First-principles data

[DD-PBE0 on HSE06 geometries] baddeleyite-type HfO2, Cu-for-Hf substitution, charge -1, spin 1, about C1 symmetry, nucleus: Hf with 7 O at 2.03 to 2.26 Å, 3.79 Å from the atom with the most spin (remark: hardly checked against measurements for such a metal; the ground state is unsure; the isotropic part lacks core polarization): isotropic component of the ¹⁷⁷Hf hyperfine tensor = 13.9 MHz, dipolar ¹⁷⁷Hf hyperfine coupling constant T (A∥ = a_iso + 2T) = 1.38 MHz